| Formula | System | Theory | Interatomic distance of the newly created Si-C bond in the reaction product [Å] | new Si-Si bond length in the product [Å] |
|---|---|---|---|---|
| otherwise H-passivated 4H-SiC(0001) surface with bilayer-high steps | reaction SiHCl(g) → SiHCl* (addition to dangling bonds; the Si atom bridges the two sites) at an atom of a step's edge and a top atom bonded to it (bare C and bare Si), cell cross-section 2.62 nm² parallel to the surface | r2SCAN+rVV10 | 1.91 | 2.25 |